Computed values

DyMoO4Cl [C2/m, monoclinic]; r2SCAN meta-GGA (remark: 4f moments left out); magnetization M 0.00 μ_B/atom
FeCoSi [Pnma, orthorhombic]; GGA-PBEsol; volume 10.3 Å3/atom
K2FeO3 [P2_1/c, monoclinic]; r2SCAN meta-GGA; density ρ 3.31 g/cc; energy above the lowest-energy combination of other phases 23 meV per atom; cohesive energy 4.14 eV per atom
Ac6CoIn2 [Immm, orthorhombic]; r2SCAN meta-GGA; maximum magnetic moment on an individual atom 1.39 μB; magnetisation μ0M 0.00 T; absolute spin polarisation at the Fermi level 0.0 %; energy of the lowest non-ferromagnetic order relative to the ferromagnetic state -10 meV per magnetic atom